DFT results

r2SCAN predicts that Pd3AgTe in P21/m has a mean Bader charge (Pd) of -0.14 e, a mean Bader charge (Ag) of 0.16 e and a mean Bader charge (Te) of 0.27 e.
r2SCAN predicts that LiLaMg11 in C2/m has a mean Bader charge (Li) of 0.83 e and a mean Bader charge (La) of 1.09 e.
r2SCAN predicts that InGa in C2/m has a mean Bader charge (In) of 0.14 e and a mean Bader charge (Ga) of -0.14 e.
r2SCAN predicts that Ba2Cu3O6 in P2/m has a mean Bader charge (Ba) of 1.61 e, a mean Bader charge (Cu) of 1.17 e and a mean Bader charge (O) of -1.12 e.
r²SCAN+rVV10 gives C11H12ClNO4 in P-1, no. 2 a mean Bader charge (C) of 0.29 e, a mean Bader charge (H) of 0.31 e, a mean Bader charge (O) of -1.22 e, a mean Bader charge (N) of -1.36 e and a mean Bader charge (Cl) of -0.76 e.
r2SCAN predicts that C6 Mn21 Si2 in R3, no. 146 has a mean Bader charge (Mn) of 0.46 e, a mean Bader charge (Si) of -0.30 e and a mean Bader charge (C) of -1.50 e.
r²SCAN+rVV10 gives Nb8 Pt1 S20 in C2/m, no. 12 a mean Bader charge (Pt) of 0.15 e, a mean Bader charge (Nb) of 1.80 e and a mean Bader charge (S) of -0.73 e.
r2SCAN gives F1 La1 S1 in Pnma, no. 62 a mean Bader charge (La) of 2.11 e, a mean Bader charge (S) of -1.29 e and a mean Bader charge (F) of -0.82 e.
r2SCAN gives F6 Hf1 Pd1 in R-3, no. 148 a mean Bader charge (Pd) of 1.42 e, a mean Bader charge (Hf) of 2.93 e and a mean Bader charge (F) of -0.72 e.
r²SCAN+rVV10 predicts that Br5 Rb1 Sn1 Tl2 in Cmcm, no. 63 has a mean Bader charge (Rb) of 0.85 e, a mean Bader charge (Tl) of 0.68 e, a mean Bader charge (Sn) of 1.16 e and a mean Bader charge (Br) of -0.67 e.
r2SCAN gives Au4 Ca1 Mg1 in C2/m, no. 12 a mean Bader charge (Ca) of 1.42 e, a mean Bader charge (Mg) of 1.64 e and a mean Bader charge (Au) of -0.76 e.
r²SCAN+rVV10 gives Pd1 S4 Sn1 in C2/m, no. 12 a mean Bader charge (Pd) of 0.60 e, a mean Bader charge (Sn) of 1.67 e and a mean Bader charge (S) of -0.57 e.